Simulation summary

[DD-PBE0] Cs6 S1 Se1 Te2 (space group P3, trigonal), at the lattice parameters of Fr₆Te₂SeS: theoretical min. direct gap = 3.667 eV